DFT results

* CaPdAlGe (R3m): PET-MAD-S 1.6 (machine-learned potential) Voigt–Reuss–Hill shear modulus 33.53 GPa, Young's modulus (Voigt–Reuss–Hill average) 86.69 GPa, second-order elastic constant C11 142.1 GPa, second-order elastic constant C12 69.51 GPa, second-order elastic constant C13 34.88 GPa, second-order elastic constant C33 92.50 GPa
* ZnCd5S4Te2 (P1): Stillinger-Weber (force field) Voigt–Reuss–Hill shear modulus 31.95 GPa, Young's modulus (Voigt–Reuss–Hill average) 81.11 GPa, maximum zone-centre phonon frequency ω_max of the modelled cell 411.4 cm-1, mixing energy relative to Zn₃S₂Te and Cd₃S₂Te in the Imm2 structure 9.449 meV per atom, polycrystalline Poisson's ratio ν (Hill average) 0.269, longitudinal acoustic velocity (polycrystalline average) 4.391 km s⁻¹
* cubic ordered InP₀.₈₇₅As₀.₁₂₅ (#216): GFN1-xTB (tight binding) Voigt–Reuss–Hill shear modulus 23.91 GPa, Young's modulus (Voigt–Reuss–Hill average) 63.98 GPa, second-order elastic constant C11 87.07 GPa, second-order elastic constant C12 55.10 GPa, second-order elastic constant C44 31.33 GPa, polycrystalline Poisson's ratio ν (Hill average) 0.338
* tetragonal AlSc₃Ru₂ (#123): PET-OMat-S (machine-learned potential) Voigt–Reuss–Hill shear modulus 49.59 GPa, Young's modulus (Voigt–Reuss–Hill average) 129.1 GPa, second-order elastic constant C11 183.0 GPa, second-order elastic constant C12 71.99 GPa, second-order elastic constant C13 80.09 GPa, second-order elastic constant C33 148.1 GPa
* trigonal MgYNi₂Ga₂ (#164): PET-OMat-S (machine-learned potential) Voigt–Reuss–Hill shear modulus 39.05 GPa, Young's modulus (Voigt–Reuss–Hill average) 102.5 GPa, second-order elastic constant C11 176.1 GPa, second-order elastic constant C12 76.62 GPa, second-order elastic constant C13 57.92 GPa, second-order elastic constant C33 110.8 GPa
* orthorhombic ordered TiPtSn₀.₇₅Si₀.₂₅ (#25): PET-OMat-S (machine-learned potential) Voigt–Reuss–Hill shear modulus 61.12 GPa, Young's modulus (Voigt–Reuss–Hill average) 160.5 GPa, polycrystalline Poisson's ratio ν (Hill average) 0.313, longitudinal acoustic velocity (polycrystalline average) 4.817 km s⁻¹, transverse wave speed c_T in a polycrystalline solid 2.512 km s⁻¹, Debye characteristic temperature from elastic data 311.6 K
* tetragonal PdCu₄ (#87): MACE-MPA-0 (machine-learned potential) Voigt–Reuss–Hill shear modulus 48.59 GPa, Young's modulus (Voigt–Reuss–Hill average) 130.9 GPa, second-order elastic constant C11 194.7 GPa, second-order elastic constant C12 105.5 GPa, second-order elastic constant C13 127.1 GPa, second-order elastic constant C33 172.7 GPa
* cubic MnRuPtAl (#216): PET-OMat-S (machine-learned potential) Voigt–Reuss–Hill shear modulus 97.85 GPa, Young's modulus (Voigt–Reuss–Hill average) 252.6 GPa, second-order elastic constant C11 296.6 GPa, second-order elastic constant C12 153.3 GPa, second-order elastic constant C44 120.6 GPa, polycrystalline Poisson's ratio ν (Hill average) 0.291
* tetragonal CsZnAs (#129): GGA-PBEsol Voigt–Reuss–Hill shear modulus 15.86 GPa, Young's modulus (Voigt–Reuss–Hill average) 37.75 GPa, second-order elastic constant C11 56.16 GPa, second-order elastic constant C12 9.71 GPa, second-order elastic constant C13 11.58 GPa, second-order elastic constant C33 21.64 GPa
* HfRhPtGa (I-4m2): PET-OMat-S (machine-learned potential) Voigt–Reuss–Hill shear modulus 36.16 GPa, Young's modulus (Voigt–Reuss–Hill average) 101.7 GPa, second-order elastic constant C11 198.0 GPa, second-order elastic constant C12 194.2 GPa, second-order elastic constant C13 142.2 GPa, second-order elastic constant C33 276.1 GPa
* tetragonal NaLiS (#129): GGA-PBEsol Voigt–Reuss–Hill shear modulus 25.07 GPa, Young's modulus (Voigt–Reuss–Hill average) 61.47 GPa, second-order elastic constant C11 79.38 GPa, second-order elastic constant C12 7.61 GPa, second-order elastic constant C13 24.23 GPa
* hexagonal SrGa₂P₂ (#194): GGA-PBEsol Voigt–Reuss–Hill shear modulus 46.42 GPa, Young's modulus (Voigt–Reuss–Hill average) 112.8 GPa, second-order elastic constant C11 129.5 GPa, second-order elastic constant C12 37.45 GPa, second-order elastic constant C13 33.90 GPa, second-order elastic constant C33 124.7 GPa
* cubic Hf₃NbCN₃ (#221): SevenNet-l3i5 (machine-learned potential) Voigt–Reuss–Hill shear modulus 126.8 GPa, Young's modulus (Voigt–Reuss–Hill average) 328.9 GPa, second-order elastic constant C11 516.2 GPa, second-order elastic constant C12 148.2 GPa, second-order elastic constant C44 98.37 GPa, polycrystalline Poisson's ratio ν (Hill average) 0.298
* Ga3Al5As4Sb4 (R3m): GGA-PBEsol Voigt–Reuss–Hill shear modulus 32.43 GPa, Young's modulus (Voigt–Reuss–Hill average) 82.33 GPa, second-order elastic constant C11 106.4 GPa, second-order elastic constant C12 38.76 GPa, second-order elastic constant C13 31.63 GPa, second-order elastic constant C33 118.6 GPa
* Rb2AgAuTe2 (P-6m2): N12 Voigt–Reuss–Hill shear modulus 14.12 GPa, Young's modulus (Voigt–Reuss–Hill average) 35.86 GPa, second-order elastic constant C11 69.52 GPa, second-order elastic constant C12 33.85 GPa, second-order elastic constant C13 8.67 GPa, second-order elastic constant C33 27.87 GPa
* monoclinic GaAl₂As₂Bi (#8): GGA-PBEsol Voigt–Reuss–Hill shear modulus 32.80 GPa, Young's modulus (Voigt–Reuss–Hill average) 82.99 GPa, polycrystalline Poisson's ratio ν (Hill average) 0.265, longitudinal acoustic velocity (polycrystalline average) 4.425 km s⁻¹, transverse wave speed c_T in a polycrystalline solid 2.501 km s⁻¹, Debye characteristic temperature from elastic data 281.5 K
* triclinic ordered InAl₀.₅Ga₀.₅S₃ (#1): r²SCAN Voigt–Reuss–Hill shear modulus 18.21 GPa, Young's modulus (Voigt–Reuss–Hill average) 45.90 GPa, polycrystalline Poisson's ratio ν (Hill average) 0.260, longitudinal acoustic velocity (polycrystalline average) 3.971 km s⁻¹, transverse wave speed c_T in a polycrystalline solid 2.260 km s⁻¹
* orthorhombic Al₂Se₂Te (#71): PET-OMAD-S (machine-learned potential) Voigt–Reuss–Hill shear modulus 26.92 GPa, Young's modulus (Voigt–Reuss–Hill average) 67.88 GPa, polycrystalline Poisson's ratio ν (Hill average) 0.261, longitudinal acoustic velocity (polycrystalline average) 4.170 km s⁻¹, transverse wave speed c_T in a polycrystalline solid 2.373 km s⁻¹, Debye characteristic temperature from elastic data 273.9 K
* rhombohedral ordered In₀.₄Ga₀.₄Al₀.₂P (#160): PET-MAD-S 1.6 (machine-learned potential) Voigt–Reuss–Hill shear modulus 39.31 GPa, Young's modulus (Voigt–Reuss–Hill average) 99.82 GPa, second-order elastic constant C11 130.5 GPa, second-order elastic constant C12 45.49 GPa, second-order elastic constant C13 37.83 GPa, second-order elastic constant C33 147.3 GPa
* Ca3Ag2Al (P4/mmm): MACE-MPA-0 (machine-learned potential) Voigt–Reuss–Hill shear modulus 20.57 GPa, Young's modulus (Voigt–Reuss–Hill average) 51.35 GPa, second-order elastic constant C11 54.11 GPa, second-order elastic constant C12 21.85 GPa, second-order elastic constant C13 25.96 GPa, second-order elastic constant C33 50.53 GPa
* tetragonal ordered Mg₀.₅Hg₀.₅SnAs₂ (#82): GGA-PBEsol Voigt–Reuss–Hill shear modulus 21.97 GPa, Young's modulus (Voigt–Reuss–Hill average) 57.89 GPa, maximum zone-centre phonon frequency ω_max of the modelled cell 283.8 cm-1, mixing energy relative to HgSnAs₂ and MgSnAs₂ in the I4̄2d structure 2.383 meV per atom, polycrystalline Poisson's ratio ν (Hill average) 0.317, longitudinal acoustic velocity (polycrystalline average) 3.799 km s⁻¹
* Hf3VC4 (Pm-3m): PET-MAD-S 1.6 (machine-learned potential) Voigt–Reuss–Hill shear modulus 174.5 GPa, Young's modulus (Voigt–Reuss–Hill average) 419.4 GPa, maximum zone-centre phonon frequency ω_max of the modelled cell 607.1 cm-1, mixing energy relative to HfC and VC in the Fm3̄m structure 103.1 meV per atom, polycrystalline Poisson's ratio ν (Hill average) 0.202, longitudinal acoustic velocity (polycrystalline average) 6.437 km s⁻¹
* Cd2SPo (I-42d): DFT-LDA Voigt–Reuss–Hill shear modulus 13.35 GPa, Young's modulus (Voigt–Reuss–Hill average) 37.21 GPa, second-order elastic constant C11 68.76 GPa, second-order elastic constant C12 52.42 GPa, second-order elastic constant C13 53.42 GPa, second-order elastic constant C33 67.39 GPa
* orthorhombic AgRhSnS₄ (#74): PET-OMAD-S (machine-learned potential) Voigt–Reuss–Hill shear modulus 30.59 GPa, Young's modulus (Voigt–Reuss–Hill average) 82.16 GPa, polycrystalline Poisson's ratio ν (Hill average) 0.343, longitudinal acoustic velocity (polycrystalline average) 4.824 km s⁻¹, transverse wave speed c_T in a polycrystalline solid 2.360 km s⁻¹, Debye characteristic temperature from elastic data 291.9 K
* Ta2ZrN3 (P-62c): PET-OMat-S (machine-learned potential) Voigt–Reuss–Hill shear modulus 157.8 GPa, Young's modulus (Voigt–Reuss–Hill average) 395.2 GPa, second-order elastic constant C11 452.3 GPa, second-order elastic constant C12 177.9 GPa, second-order elastic constant C13 145.5 GPa, second-order elastic constant C33 558.5 GPa
* trigonal Hg₂BeSSe₂ (#156): PET-MAD-S 1.6 (machine-learned potential) Voigt–Reuss–Hill shear modulus 13.24 GPa, Young's modulus (Voigt–Reuss–Hill average) 36.72 GPa, second-order elastic constant C11 61.03 GPa, second-order elastic constant C12 46.53 GPa, second-order elastic constant C13 39.31 GPa, second-order elastic constant C33 135.6 GPa
* trigonal ordered In₀.₅Al₀.₅As₀.₂₅Sb₀.₇₅ (#156): PET-MAD-S 1.6+D3(BJ) (machine-learned potential) Voigt–Reuss–Hill shear modulus 24.06 GPa, Young's modulus (Voigt–Reuss–Hill average) 62.47 GPa, second-order elastic constant C11 86.59 GPa, second-order elastic constant C12 38.20 GPa, second-order elastic constant C13 27.29 GPa, second-order elastic constant C33 105.5 GPa
* ZrTaAlC (P-6m2): MACE-MPA-0 (machine-learned potential) Voigt–Reuss–Hill shear modulus 87.63 GPa, Young's modulus (Voigt–Reuss–Hill average) 219.8 GPa, second-order elastic constant C11 272.0 GPa, second-order elastic constant C12 96.57 GPa, second-order elastic constant C13 90.08 GPa, second-order elastic constant C33 247.1 GPa
* triclinic I₄BrCl (#1): PET-OMAD-S+D3(BJ) (machine-learned potential) Voigt–Reuss–Hill shear modulus 5.99 GPa, Young's modulus (Voigt–Reuss–Hill average) 15.50 GPa, maximum zone-centre phonon frequency ω_max of the modelled cell 300.3 cm-1, mixing energy relative to I₂Br and I₂Cl in the P1 structure 1.071 meV per atom, polycrystalline Poisson's ratio ν (Hill average) 0.293
* triclinic ordered YInSe₁.₅S₁.₅ (#1): SevenNet-0 (machine-learned potential) Voigt–Reuss–Hill shear modulus 12.89 GPa, Young's modulus (Voigt–Reuss–Hill average) 35.75 GPa, maximum zone-centre phonon frequency ω_max of the modelled cell 279.3 cm-1, mixing energy relative to YInSe₃ and YInS₃ in the R3c structure 5.663 meV per atom, polycrystalline Poisson's ratio ν (Hill average) 0.387, longitudinal acoustic velocity (polycrystalline average) 3.873 km s⁻¹
* tetragonal AgMn₂GaSe₄ (#121): PET-OMat-S+D3(BJ) (machine-learned potential) (remark: not the ground state) Voigt–Reuss–Hill shear modulus 13.90 GPa, Young's modulus (Voigt–Reuss–Hill average) 38.53 GPa, second-order elastic constant C11 70.13 GPa, second-order elastic constant C12 53.16 GPa, second-order elastic constant C13 50.65 GPa, second-order elastic constant C33 60.61 GPa
* tetragonal Cs₂MgI₄ (#139): BLYP Voigt–Reuss–Hill shear modulus 4.06 GPa, Young's modulus (Voigt–Reuss–Hill average) 10.49 GPa, second-order elastic constant C11 14.16 GPa, second-order elastic constant C12 3.84 GPa, second-order elastic constant C13 6.02 GPa